Simulation summary

crystal & system & theory & remark & core-level Ta 4f7/2 binding-energy shift (relative to the substrate's own line) [eV] \\
\hline
bare cubic TaN(100), distorted & surface Ta atom (bonded to 5 N, and to O of the adsorbate; 0.2 Å below the adsorbate-free surface's top heavy atom) beside intact adsorbed MoOCl4, coverage 0.65 per nm² & RPBE ΔSCF on r2SCAN+rVV10 geometries & its lab check passed, but had no case like this; the thin slab distorts; the surface is metastable, as it has a lower form; partly dissociated, with a bond stretched by over 18%; the slab is probably too thin, so it may be 0.4 eV off; at best metastable, as a reacted form is lower & 0.13 \\